First-principles data

[MACE-MPA-0 (machine-learned potential)] tetragonal intermetallic NbNiAl2 in I-4m2, No. 119, -1.5% isotropic strain within the (001) plane: energy relative to the unstrained cell = 5.688 meV/atom, mean in-plane stress, positive in tension = -4.221 GPa
[HSE06 hybrid DFT] LuCrO3 in R-3, on the lattice of LaCrO3: net magnetic moment = 0.00 μB/atom